DFT results

formula  space group  case  method  result
In2SeS  P-6m2  -  PBE+D3(BJ)  lowest optical phonon at the zone centre (negative if imaginary) 21.75 cm⁻¹
Pt2VPdGe2Si2  Pm  -  MACE-MPA-0 (machine-learned potential)  volume 15.6 Å³ per atom
barium peroxide  Pnma  -  SCAN  energy relative to the I4/mmm structure 23.08 meV/atom
Al₄PAs₃  Pmm2  +2% biaxial strain in the (001) plane  DFT-PBEsol  lattice constant a 4.062 Å; lattice constant b 8.125 Å; lattice constant c 5.500 Å; density 3.327 g/cm³; mean distance to the nearest neighbour 2.433 Å; shortest distance from As to its first shell of neighbours 2.467 Å